Calculated properties

Crystal & Symmetry & Case & Theory & Remark & Result \\
\hline
α-cristobalite SiO2(101) with 4.9 single silanols per nm² & - & reaction O-SiPh(OMe)2* + H2O → O-Si(OH)(OMe)2* + C6H6 (co-reactant's ligand exchange; following O-H* + SiPh(OMe)3 → O-SiPh(OMe)2* + MeOH; the grafted Si is bonded to one O of the surface), 1.63 nm² cell & transition-state theory on HSE06-D3(BJ)//r2SCAN+rVV10 & r2SCAN+rVV10 missed its lab check on barriers & log10 of the surface reaction rate constant in s⁻¹, starting from the adsorbed state, at 300 °C -6.3; log10 of the surface reaction rate constant in s⁻¹, starting from the adsorbed state, at 400 °C -3.5 \\
reaction Ru(acac)(CO)* → Ru(acac)* + CO* on Ru/Si-terminated CsCl-type RuSi(110) & - & acac: acetylacetonate & rev-vdW-DF2 & this method puts whole depositions too far uphill & Δ$_r$E for separately adsorbed species 0.49 eV \\
bixbyite In$_2$O$_3$ & - & Ag substituting for In, indium site of C2 point symmetry, uncharged, [defect] = 1 × 10²⁶ m⁻³ & HSE06 (partly with r2SCAN force constants) + T-matrix and Boltzmann transport & the same calculation in r2SCAN missed its lab check; the change in the bonds probably reaches beyond the atoms calculated & average phonon-defect scattering rate at 0.5 THz due to the mass difference only 5.4e-05 ns⁻¹; average phonon-defect scattering rate at 1 THz due to the mass difference only 0.00087 ns⁻¹; average phonon-defect scattering rate at 1.5 THz due to the mass difference only 0.0047 ns⁻¹; average phonon-defect scattering rate at 2 THz due to the mass difference only 0.017 ns⁻¹; average phonon-defect scattering rate at 3 THz due to the mass difference only 0.13 ns⁻¹; average phonon-defect scattering rate at 4 THz due to the mass difference only 0.48 ns⁻¹ \\
reduced-density amorphous InGaZnO$_4$ (ρ = 5.24 g cm⁻³) & - & O atom (bonded to 3 In and 1 Zn; 3.27 Å from the defect) at interstitial H (charge +1; as a hydroxyl; nearest metals In at 2.6 Å, In at 2.7 Å, In at 2.7 Å, Zn at 2.7 Å and Zn at 3.6 Å) & r²SCAN & not checked against measurements; a learned potential made the glass; without the cell's charged background, about 0.2 eV higher per unit of positive charge; with the core hole its sign may differ & initial-state chemical shift of the O 1s binding energy from its mean in the defect-free film 0.42 eV; initial-state chemical shift of the O 1s XPS binding energy from the same atom's defect-free value 0.35 eV \\
diamond cubic Si & Fd-3m, #227 & F–Sb defect pair ($\mathrm{F_{i}}$–$\mathrm{Sb_{Si}}$), lowest formation energy configuration for each q & HSE & - & ΔE^f (q = 0, hydrostatic, ΔV/V$_0$ = -1.5%) 176 meV; ΔE^f (q = 0, hydrostatic, ΔV/V$_0$ = +1.5%) -170 meV; ΔE$_f$ at -2% biaxial strain in the (001) plane, lowest-energy defect orientation, q = 0 297 meV; ΔE$_f$ at +2% biaxial strain in the (001) plane, lowest-energy defect orientation, q = 0 -283 meV; formation energy at -1% strain under [110] uniaxial stress relative to the unstrained crystal, charge state 0, energetically most favourable orientation 66 meV; formation energy at +1% strain under [110] uniaxial stress relative to the unstrained crystal, charge state 0, energetically most favourable orientation -70 meV \\
amorphous In-Ga-Zn oxide (In:Ga:Zn = 1:2:1) & - & O atom (bonded to 1 In and 3 Zn; 2.46 Å from the defect) at an O vacancy holding two H (charge +2; as one H on metal and a hydroxyl; the missing O was bonded to 1 In, 2 Ga and 1 Zn; nearest metals Ga at 1.7 Å, Ga at 2.2 Å, In at 2.4 Å, Zn at 2.5 Å and Zn at 3.6 Å) & LAK on r2SCAN geometries & such values missed their lab check; a learned potential made the glass & NQCC C_Q for ¹⁷O 1.41 MHz \\
aqueous reaction in which H$_2$O$_2$ oxidizes the germanium cluster model Ge(GeH$_3$)(OH)$_2$-H at its Ge–H bond & - & single-step oxidation in 1 M etchant, 3 extra water molecules treated explicitly & ωB97M-V/SMD//B3LYP-D4 & this method missed its lab check; probably too high, as this functional overestimates saddles with a long O-O bond & electronic energy of the transition state relative to the separated reactants (Ge-O forms, H-O forms, Ge-H breaks, O-O breaks and 4 H transfers) 111.4 kJ/mol \\
few-layer MoSe$_2$ (N = 3) in the AbA CaC AbA configuration & - & stacking listed bottom to top, anions in uppercase & rev-vdW-DF2 with spin-orbit coupling & not checked against measurements & absolute Γ-point VBM position (referenced to the vacuum above) -5.284 eV; layer-projected weight of the valence band maximum (VBM) on layer 1 from the bottom 21 %; layer-projected weight of the valence band maximum (VBM) on layer 2 from the bottom 57 %; layer-projected weight of the valence band maximum (VBM) on layer 3 from the bottom 21 %; conduction band edge at a fraction 0.56 of the path from Γ to K with respect to the vacuum level above the slab -4.289 eV; wavefunction weight on layer 1 from the bottom at the conduction band edge E$_c$ 23 % \\
gaseous PMe2(tBu) & - & - & PBE0-D3(BJ) & - & molecular dipole moment 1.27 D; ε$_{HOMO}$ -6.19 eV; calculated frontier orbital energy gap 5.99 eV; zero-point correction 518.2 kJ/mol; entropy at 298 K and standard pressure 402 J/(mol K); harmonic wavenumber of the strongest infrared band 3034 cm^-1 \\
CdS & P6$_3$mc, #186 & γ-line for a rigid shift of 1/3[2-1-10] on the (0001) plane, slip between the widely spaced atomic planes (shuffle) & PBEsol on r2SCAN geometries & not checked against measurements & unstable stacking fault energy γ$_{usf}$ with relaxation only normal to the slip plane 547 mJ/m² \\
layer of adsorbed PF$_3$ on Mo/Si-terminated tetragonal MoSi$_2$(110) & - & 1.25 nm² surface supercell & optB88-vdW//rev-vdW-DF2 & not checked against measurements & E$_{ads}$ per adsorbate at 5.6 nm⁻² (average, negative = bound) -1.81 eV \\
ZnTe & F-43m & Al on Zn's site at the intrinsic stacking fault on (111), charge +1 & HSE06 on r2SCAN geometries & not checked against measurements & dopant segregation energy at the site closest to the fault plane, taken from the side of the polar fault with the lower dopant energy, negative values meaning segregation is favored 0.002 eV \\
amorphous HfAl2O5 & - & reaction Hf-O + HF → Hf-F + H-O of one molecule with one Hf-O bond, at one 2.23 Å bond picked as typical, with the attacked Hf bonded to 5 O, and the leaving O to 1 Al and 2 Hf at angles of 100° and 140° to the bond, in the product & r2SCAN+rVV10 & a learned potential made the glass; other bonds change too; the molecule falls apart with no barrier & attacked-Hf Bader charge 2.62 e; Bader charge q(O) of the leaving atom -1.48 e; Bader charge of the fluorine from the molecule -0.75 e; Bader charge on the transferred H atom 0.69 e \\
4H-CSi & P6$_3$mc, #186 & vacancy–N defect pair ($\mathrm{V_{Si}}$–$\mathrm{N_{C}}$), 4H polytype, charge -1, spin 1, on the hexagonal site of C and the quasi-cubic site of Si, about Cs symmetry, nucleus: Si with 4 C at 1.84 to 1.90 Å, 1.84 Å from the atom with the most spin, mean of 2 alike & r2SCAN on HSE06 geometries & the isotropic part lacks core polarization & ²⁹Si Fermi contact term 10.8 MHz; anisotropic ²⁹Si hyperfine constant b (A∥ = a + 2b) -0.72 MHz \\
dissociation of adsorbed CH$_3$C(C)CH$_3$ into adsorbed CH$_3$C(C)CH$_2$ and H on Ru(0001) & - & - & optB88-vdW//rev-vdW-DF2 & the same calculation in rev-vdW-DF2 missed its lab check & activation energy (E$_a$) relative to the adsorbed reactant state 0.83 eV \\
L12 Al3Sc & Pm-3m & - & PBEsol + Boltzmann transport & the same calculation in r2SCAN missed its lab check & λ$_{mfp}$ at 295 K, from ρλ/ρ$_e$-ph 21.1 nm; current-weighted electron mean free path at 295 K 22.8 nm \\
NH$_2$⁻ formation from InF(NH$_2$)$_2$ by gas-phase DEA with loss of neutral InF(NH$_2$) & - & - & B2GP-PLYP-D3(BJ)//ωB97X-D3(BJ) & not checked against measurements & 0 K thermochemical threshold energy 2.29 eV \\
the gas-phase ligand exchange MoOCl3 + SiH(CH3)3 → MoH(O)Cl2 + SiCl(CH3)3 & - & - & transition-state theory with Eckart tunneling on ωB97M-V//ωB97X-D3(BJ) & not checked against measurements & log10 of the high-pressure-limit rate constant (cm³ molecule⁻¹ s⁻¹) at 100 °C -18.5; log10 of the high-pressure-limit rate constant (cm³ molecule⁻¹ s⁻¹) at 200 °C -17.9; log10 of the high-pressure-limit rate constant (cm³ molecule⁻¹ s⁻¹) at 300 °C -17.5; log10 of the high-pressure-limit rate constant (cm³ molecule⁻¹ s⁻¹) at 400 °C -17.2 \\
Ti & P6$_3$/mmc, #194 & N interstitial at the (0001) I2 stacking fault & r²SCAN & not checked against measurements & defect–fault interaction energy at the energetically preferred fault site, negative if attractive -0.106 eV \\
In-Ga-Zn oxide (amorphous, 1:4:1 metal atomic ratio) & - & O atom (bonded to 2 In and 1 Ga; to 2 In and 2 Ga without the defect; 2.46 Å from the defect) at an O vacancy (charge +2; the missing O was bonded to 1 In and 2 Ga; nearest metals Ga at 1.7 Å, Ga at 2.1 Å, In at 2.8 Å, Zn at 3.0 Å and Ga at 3.4 Å) & HSE06 on r2SCAN geometries & such values missed their lab check; a learned potential made the glass & NQCC C_Q for ¹⁷O 4.35 MHz \\
amorphous Ta$_2$O$_5$ surface with an OH density of 4.7 nm⁻² & - & reaction C5H13O3Si* + H* → C5H14O3Si at a full inhibitor layer of trimethoxy(propyl)silane (bound by Si(nPr)(OMe)3 + H* → SiC5H13O2* + CH4O; 1.6 per nm²), 1.27 nm² surface unit cell & transition-state theory on r2SCAN+rVV10 & this method missed its lab check on layers' densities and losses; a higher saddle may lie on the way; one patch of a glass that a learned potential made; other bonds change too; the slab has a lower form & Arrhenius activation energy in the forward direction at 250 °C 1.36 eV; log10 of the forward pre-exponential factor (in s⁻¹) at 250 °C 12.2; log10 of the forward rate coefficient in s⁻¹ at 250 °C -0.9; log10(k_−1/s⁻¹) for the reverse step at 250 °C 4.4 \\
scission of chain-like *C6 into *CCCCC and *C on the (110) facet of Mo & - & chain-C6: a chain of bare carbon atoms & harmonic transition-state theory on optB88-vdW//rev-vdW-DF2 & the same calculation in rev-vdW-DF2 missed its lab check on barriers & log10(k$_f$/s⁻¹) at 200 °C -2.1; log10(k$_f$/s⁻¹) at 300 °C 0.6; log10(k$_f$/s⁻¹) at 400 °C 2.5; base-10 logarithm of the per-site reverse rate constant in s⁻¹ at 300 °C and unit coverages -0.1 \\
Si$_{0.5}$Ge$_{0.5}$(100) (2×1) reconstruction with one Cl on each atom of the dimers & - & etch step (*Ge)2GeCl2 + H(g) → (*Ge)GeHCl2 + *Ge• (H• breaking the Ge-Ge back bond; once the site has reacted with 1 Cl2), at a site where one Ge atom starts bonded to Cl at 2.14, Cl at 2.25, Ge at 2.43, Ge at 2.53 Å, 1.22 nm² cell & RPBE//r2SCAN+rVV10 & not checked against measurements; includes the strain of a crowded layer; one random arrangement of the alloy & energy change from the separated reactants to the product -2.14 eV \\
gas-phase dissociative ionization e⁻ + ZrMeCl2 → ZrMeCl⁺ + Cl + 2 e⁻ & - & - & ωB97M-V//ωB97X-D3(BJ) & not checked against measurements & 0 K thermochemical threshold energy 12.02 eV \\
O vacancy near the interface between amorphous Al$_2$O$_3$ and bixbyite In$_2$O$_3$(001), Al$_2$O$_3$ on top & - & 1.9 Å into the amorphous Al2O3 from interface 2, total charge +1, reaction: H in the O vacancy → the vacancy + H on a nearby anion & r²SCAN & one path at one site in one model; only H's modes are counted; not checked against measurements & vibrational zero-point term in the forward activation barrier for ¹H -0.092 eV; forward-barrier shift from zero-point motion with deuterium -0.065 eV; ΔE$_{ZPE}$,rev (H) -0.173 eV; ΔZPE of the reverse barrier with deuterium -0.122 eV; ZPE correction to the reaction energy (H) 0.081 eV; ΔE$_{ZPE}$ (reaction, D) 0.057 eV \\
antipolar orthorhombic (Pbca) ZrO$_2$ co-doped with 12.5 cat.% Sc and 12.5 cat.% Ta & - & σ = 0, single SQS configuration, Zr$_{24}$Sc$_4$Ta$_4$O$_{64}$ & GGA-PBEsol & not checked against measurements & energy relative to the polar orthorhombic Pca2_1 phase -12.0 meV per formula unit \\
Bi diffusion along the Σ5 (310)[001] symmetric tilt grain boundary in fcc Cu & - & - & r²SCAN & this method missed its lab check; may depend on the cell's width & total activation energy for diffusion along [001] 1.56 eV; total activation energy for diffusion along [1-30] 1.74 eV; minimum activation energy over directions, referenced to bulk diffusion 0.10 eV; ΔQ + E$_{seg}$ for the direction of lowest activation energy, with ΔQ = Q$_{gb}$ − Q$_{bulk}$ -1.56 eV \\
Si–Si bond breaking by HF attack on Si(OH)$_3$-SiH$_3$ in water (cluster model for Si) & - & 1 further explicit water, etchant at 1 mol/L, associative path & ωB97M-V/C-PCM//B3LYP-D4 & this method missed its lab check; the change with temperature is unreliable & decadic logarithm of the Eyring–Polanyi rate per bond in s⁻¹ at 80 °C with etchant at 1 mol dm⁻³ -4.6 \\
4-cation-layer unsupported (011) slab of polar Pmn2_1 HfO$_2$ & - & bare slab, face polarity assigned from the unrelaxed cut, indices in the 3.4 × 5.1 × 3.8 Å basis & r2SCAN+rVV10 & not checked against measurements; the film left that phase as it relaxed, and what it became depends on the search & surface excess stress per side of the slab, parallel to the 6.81 Å cell axis (negative if compressive) 6.04 N/m; excess in-plane normal force per unit width per face perpendicular to the 6.81 Å cell edge (positive in tension) -0.51 N/m; per-face excess shear stress magnitude along the 6.81 Å cell vector 1.73 N/m \\
YF$_3$ (010) & - & reaction Y* + F* + HNMe2(g) → Y(NMe2)* + HF(g) at a top Y atom (originally bonded to 8 F), surface unit cell of 1.66 nm² & rev-vdW-DF2//r2SCAN+rVV10 & not checked against measurements & ΔE of ligand uptake 1.42 eV \\
gas-phase dissociative electron attachment e⁻ + SbH2(OMe) → SbH2 + OCH3⁻ & - & - & CCSD(T)//ωB97X-D3(BJ) & not checked against measurements & 0 K thermochemical threshold energy 1.25 eV \\
B19 IrMo & - & lattice parameters b < a < c & RPBE + Boltzmann transport with electron-phonon scattering & the same calculation in r2SCAN missed its lab check & a-axis phonon-limited resistivity at 295 K 11.4 μΩ·cm; ρ$_{ph}$ along the b axis at 295 K 11.6 μΩ·cm; c-axis phonon-limited resistivity at 295 K 12.0 μΩ·cm; phonon-limited ρ (295 K, from direction-averaged σ) 11.7 μΩ·cm; λ$_{mfp}$ at 295 K, from ρλ/ρ$_e$-ph 6.06 nm \\